First-principles data

We ran RPBE//rev-vdW-DF2 on the Al(CH₃)₃* + CuI* → Al(CH₃)₃I* + Cu* step on the (101) facet of θ-phase CuAl₂ with Al/Cu termination (remark: the surface itself rearranges; no saddle was found on the path; further bonds break past the saddle) and found that its energy of the proposed path's top above the separately adsorbed reactants is 0.36 eV.

When ScI₂_ads + H_ads → ScI_ads + HI_ads on the ScSi(010) surface (axes c < a < b) terminated by both Sc and Si is calculated with optB88-vdW//rev-vdW-DF2 (remark: the same calculation in rev-vdW-DF2 missed its lab check; close to its periodic image, so may depend on the cell's size; a lower minimum lies just before the saddle; no saddle, and the path may rise further; the top lies below the separated reactants or products), the energy of the proposed path's top above the separately adsorbed reactants is 2.53 eV.

When the reaction H2O* + I* → HI* + OH* on Al-terminated NiAl(100) is calculated with rev-vdW-DF2 (remark: this method missed its lab check; a lower minimum lies just before the saddle; no saddle was found on the path), the energy of the proposed path's top above the separately adsorbed reactants is 0.89 eV.